First-principles data

With RPBE, we obtain for Ru at the coincidence interface of Mo(110) with Ti(0001) (one solute atom per 1.05 nm², matched at 15:14 surface cells, rotated by 0.4°, Ti strained by 1.4% and -0.6%) (remark: not checked against measurements; an idealized interface, with no sites tried inside the Ti; the partner has distorted; may depend strongly on the coverage) a segregation energy at the most stable site, relative to a substitutional site in bulk Mo (negative = favorable segregation) of -2.18 eV.
Calculations on Pb at the Σ3 (112)[1-10] symmetric tilt grain boundary in bcc Mo (substituting for Mo 1.4 Å from the boundary plane, one solute atom per 0.73 nm²) with r2SCAN meta-GGA (remark: this method missed its lab check) yield a ΔE$_{seg}$ (bulk Mo substitutional reference, negative = exothermic segregation) of -0.40 eV.
With RPBE, we obtain for Co at the Mo(110)/N-terminated wurtzite AlN(000$\bar{1}$) coincidence interface (1 solute per 0.84 nm², 6:5 surface unit cell match, twist angle 19.5°, AlN strain 1.4% and -0.6%) (remark: not checked against measurements; an idealized interface, with no sites tried inside the AlN) a segregation energy at the most stable site, relative to a substitutional site in bulk Mo (negative = favorable segregation) of -0.52 eV.
With DFT (PBEsol), we obtain for germanium at the coincidence-lattice interface of molybdenum (110) with the (0001) face of β-phase Si$_3$N$_4$ (1 solute per 1.05 nm², 15:2 surface unit cell match, twist angle 19.5°, Si$_3$N$_4$ strain 3.6% and 1.5%) (remark: not checked against measurements; an idealized interface, with no sites tried inside the Si3N4) a segregation energy at the most stable site, relative to a substitutional site in bulk Mo (negative = favorable segregation) of -0.82 eV.